Computed values

Calculations on K substituting for Bi in rhombohedral Bi2Se3 (space group R-3m) (1 in 14) with r2SCAN+D3(BJ) yield a substitution energy of 0.14 eV. With HSE06, we obtain for O-site N (N_O) (next to 2 Fe and 2 Ti) in triclinic iron dititanate (space group #2) (substituted fraction x = 1/20) a theoretical E_LUMO − E_HOMO of 0.723 eV, a total magnetization of the cell of 1 μB and a max. atomic spin moment m_s of 4.034 μB. With PBEsol, we obtain for a neutral vacancy on the Pb sublattice (V_Pb) (site 1 of 3) in orthorhombic Pb5S4Te (space group #71) (30-atom supercell, referenced to the pure elements) a defect formation energy of 1.84 eV. Calculations on tetragonal Ir3InAl2 (space group #123) with r²SCAN yield a D(E) averaged from about 0.4 eV below to about 0.4 eV above E_F of 0.237 states/eV per atom.